Calculated properties

When the reaction CoCp(CO)2 → Co(C5H5)(CO)* + CO* (dissociative adsorption) on clean Ta(110) (slab model with a 1.23 nm² lateral cell) is calculated with transition-state theory on r2SCAN+rVV10 (remark: this method missed its lab check on barriers; a structure isn't fully relaxed), the log10 of the rate constant of crossing the barrier in s⁻¹ (from the adsorbed state, 100 °C) is 7.4, the log10 of the rate constant of crossing the barrier in s⁻¹ (from the adsorbed state, 200 °C) is 8.6, the log10 of the rate constant of crossing the barrier in s⁻¹ (from the adsorbed state, 300 °C) is 9.4 and the log10 of the rate constant of crossing the barrier in s⁻¹ (from the adsorbed state, 400 °C) is 10.0.

When the amorphous Si2N2O slab with 1.7 NH2, 3.4 OH and 3.4 NH per square nanometre, after adsorbing 0.8 HF per square nanometre (periodic surface cell, 1.18 nm² in area) is calculated with HSE06//r2SCAN+rVV10 (remark: a rebuilt layer, which a real surface needn't reach; one patch of a glass that a learned potential made; the starting surface has a lower form), the highest occupied level of the slab's upper half (relative to vacuum) is -6.74 eV and the lowest unoccupied level of the slab's upper half (relative to vacuum) is -1.12 eV.

When perovskite BaZrO3 with 1 Y for Zr and 1 Ta for Zr in 8 formula units (lowest arrangement found, stress-free, space group P4/m) is calculated with DFT (PBEsol) (remark: not checked against measurements; its force constants are noisier than usual), the lowest zone-center optical phonon (40-atom cell, no LO-TO splitting) is 43 cm-1 and the highest zone-center optical phonon (40-atom cell, no LO-TO splitting) is 800 cm-1.

We ran r2SCAN on HSE06 geometries on Hf on La's site next to a vacancy of O in hexagonal La2O3 in P-3m1 (charge -2, spin 3/2, on the O site with 4 La at a mean 2.39 Å, about C3v symmetry, nucleus: O with 5 La at 2.42 to 2.80 Å, 5.28 Å from the atom with the most spin, mean of 3 alike) (remark: the ground state is unsure) and found that its quadrupole coupling eQVzz/h of ¹⁷O is 0.94 MHz and its net spin on the atom (in its Voronoi cell) is -0.005 electrons.

When a regular Si-O bond near the interface of monoclinic HfO2(001) on amorphous SiO2 (0.6 Å into the amorphous SiO2 from interface 1, total charge 0, reaction: Si-O + NH3 → Si-NH2 + H-O) is calculated with r2SCAN+rVV10 + transition-state theory with a kT/h prefactor (remark: one path at one site in one model; the bonds that change differ from those named; more than one step, with one saddle converged; not checked against measurements), the log10 of the zero-point-corrected forward rate per second (at 125 °C) is -5.5, the log10 of the zero-point-corrected forward rate per second (at 400 °C) is 2.2, the log10 of the zero-point-corrected reverse rate per second (at 125 °C) is -1.8 and the log10 of the zero-point-corrected reverse rate per second (at 400 °C) is 4.4.

We ran PBE0-D3(BJ)//ωB97X-D3(BJ) on the homogeneous gas-phase protolytic reaction between RhF6 and HCOOH producing Rh(HCOO)F5 and HF (remark: the same calculation in ωB97M-V missed its lab check on activation energies) and found that its transition-state enthalpy at 298 K (relative to the separated reactants, quartet path, step 1 of 3) is 103.6 kJ/mol.

When a Ga dangling bond with three N back-bonds plus an added S atom near the interface between Si3N4 and the polar faces of GaN (0.6 Å deep in GaN, interface 1, Ga-face (0001) GaN/Si3N4) is calculated with HSE06 hybrid DFT (remark: one site in one model; the passivant also bonds to other atoms), the net spin moment (charge state +3) is 0.00 μB, the length of the S atom's shortest bond, to N (charge state +3) is 1.625 Å and the intrinsic atomic orbital (IAO) charge of the S atom (charge state +3) is 0.79 e.

When the C-Mg pair (C_{N}–Mg_{B}) in h-boron nitride in P6_3/mmc (experimental lattice constants, q = 0) is calculated with r2SCAN meta-GGA, the Bader charge of N (one atom 3.1 Å from the defect's centre) is -2.28 e, the Bader charge of B (one atom 3.3 Å from the defect's centre) is 2.20 e, the Bader charge of N (one atom 3.3 Å from the defect's centre) is -2.16 e, the Bader charge of N (one atom 3.4 Å from the defect's centre) is -2.17 e and the Bader charge of B (mean over 2 atoms 3.6 Å from the defect's centre) is 2.20 e.

We ran PBEsol on HSE06 geometries on the In-Zr pair (In_{Hf}–Zr_{Hf}) in monoclinic hafnium oxide in P2_1/c (charge +1, spin 1, about C1 symmetry, nucleus: O with 3 Hf at 2.10 to 2.15 Å and 1 O at 2.32 Å, 5.05 Å from the atom with the most spin) and found that its isotropic ¹⁷O hyperfine coupling a is -15.4 MHz, its axial ¹⁷O hyperfine coupling b (A∥ = a + 2b) is -24.0 MHz, its quadrupole coupling eQVzz/h of ¹⁷O is -4.57 MHz and its net spin on the atom (in its Voronoi cell) is 0.312 electrons.

When an Sb atom inserted into amorphous Mo2C (largest interstitial voids as initial sites, relaxed, arithmetic mean over sites) is calculated with RPBE on r2SCAN geometries (remark: the same calculation in r2SCAN missed its lab check; a learned potential made the glass; other atoms move most in some hops; single hops understate the barrier to diffusion), the barrier of the easiest single hop is 1.74 eV and the solution energy at the easiest hop's saddle (against bulk Sb) is 3.48 eV.

When an Rh atom inserted into amorphous Sc2O3 (E_F = E_g/2 above the VBM) is calculated with r2SCAN+rVV10 on r2SCAN geometries (remark: not checked against measurements; a learned potential made the glass), the most stable charge state is 1 e.

We ran PBE0-D3(BJ)/SMD//B3LYP-D4 on the aqueous oxidation of the Si-Si bond of Si(SiH3)2(OH)-SiH3 (a cluster model of silicon) by H2O2 (1 further explicit water, etchant at 1 mol/L, an alternative to the lowest path found, one-step oxidation) (remark: this method missed its lab check) and found that its Gibbs energy barrier at 25 °C (largest rise from the reactants or any minimum reached first) is 132.6 kJ/mol.